Computed values

Task: estimate the HSEsol result for VWRhPt [Pmmm, No. 47].
Answer: calculated E_g 0.00 eV